Calculated properties

Formula  Case  Functional  Remark  Result
adsorbate-free Rh(111) surface  ordered monolayer of the thiol C4H10S (R-SH → RS* + ½ H2, R = butyl)  optB88-vdW on rev-vdW-DF2 geometries  this kind of calculation missed its lab check  packing density with the lowest energy per molecule (out of 4.02, 4.6 and 5.36) 4.02 molecules/nm²
unfunctionalized Cu2O(111)  ordered monolayer of the sulfonic acid C12H26O3S (R-SO3H → RSO3* + H*, R = dodecyl, H* on a surface anion)  BEEF-vdW on rev-vdW-DF2 geometries  this kind of calculation missed its lab check; a non-stoichiometric surface may be more stable; at one density or more, not every molecule is bonded to the surface; at one density or more, protons moved, so the layer isn't quite the equation's product; at one density or more, includes a rearrangement of the surface  packing density with the lowest energy per molecule (out of 3.23 and 4.84) 3.23 molecules/nm²
4H-SiC(0001), with one OH on each top Si atom  ordered monolayer of the aminosilane C22H49NSi (O-H* + R-SiMe2(NMe2) → O-SiMe2R* + HNMe2, R = octadecyl)  BEEF-vdW on rev-vdW-DF2 geometries  this kind of calculation missed its lab check; on the hexagonally stacked one of this polytype's two terraces  packing density with the lowest energy per molecule (out of 2.04, 2.44 and 3.05) 2.04 molecules/nm²
adsorbate-free Cu(111) surface  ordered monolayer of the carboxylic acid C7H5F9O2 (R-COOH → RCOO* + ½ H2, R = 1H,1H,2H,2H-perfluorohexyl)  BEEF-vdW on rev-vdW-DF2 geometries  this kind of calculation missed its lab check  packing density with the lowest energy per molecule (out of 2.6, 3.04 and 3.64) 3.64 molecules/nm²